Simulation summary

crystal & space group & system & method & remark & result \\
\hline
bixbyite In2O3 & Ia-3, No. 206 & sulfur replacing oxygen & DD-RSH-CAM & further charges may be stable & trap level Et − Ev (4+/2+) 2.05 eV; trap depth Ec − Et (4+/2+) 1.65 eV; trap level Et − Ev (2+/0) 2.39 eV; trap depth Ec − Et (2+/0) 1.31 eV \\
Cd4SeS3 & R3m, No. 160 & nitrogen replacing sulfur, site at 0 0 0.06, multiplicity 3, Wyckoff letter a & r²SCAN+rVV10 with HSE06 band edges & further charges may be stable & trap level Et − Ev (0/1-) 0.30 eV; trap depth Ec − Et (0/1-) 1.41 eV \\
MgGa2SiN4 & I-42m, No. 121 & aluminum replacing magnesium & HSE06 & - & trap level Et − Ev (1+/0) 4.15 eV; trap depth Ec − Et (1+/0) 0.05 eV \\
InPS4 & I-4 & Mg on In's site & DD-RSH-CAM & - & trap level Et − Ev (1+/1-) 0.95 eV; trap depth Ec − Et (1+/1-) 3.23 eV \\
Mg2TeSe & Cm, No. 8 & selenium vacancy, site at 0.93 0 0.29, multiplicity 2, Wyckoff letter a & r²SCAN+rVV10 with HSE06 band edges & further charges may be stable & trap level Et − Ev (2+/0) 1.41 eV; trap depth Ec − Et (2+/0) 1.60 eV; trap level Et − Ev (0/1-) 2.76 eV; trap depth Ec − Et (0/1-) 0.25 eV \\
BaSr2GaO4F & I4/mcm, No. 140 & oxygen vacancy & HSE06 & further charges may be stable & trap level Et − Ev (2+/1+) 2.43 eV; trap depth Ec − Et (2+/1+) 3.30 eV; trap level Et − Ev (1+/0) 2.82 eV; trap depth Ec − Et (1+/0) 2.91 eV \\
ZnSnAsP & I212121, No. 24 & aluminum replacing zinc & HSE06 & - & trap level Et − Ev (1+/0) 1.14 eV; trap depth Ec − Et (1+/0) 0.00 eV \\
CaZrV2O8 & I-4m2, No. 119 & aluminum replacing zirconium & r²SCAN with HSE06 band edges & - & trap level Et − Ev (0/1-) 1.04 eV; trap depth Ec − Et (0/1-) 2.94 eV \\